DFT results

When tetragonal SnNi₂Rh [P4/mmm] is calculated with DFT-r2SCAN, the density of states within about 0.2 eV of the Fermi level is 0.602 states/eV per atom, the mean Fermi velocity is 3.063 10⁵ m/s, the spin polarisation near the Fermi level is -30.80 % and the largest spin moment on one atom is 0.523 μB.
We ran TM on trigonal TiSc₂N₃ [P3̄m1] and found that its density of states within about 0.2 eV of the Fermi level is 0.228 states/eV per atom.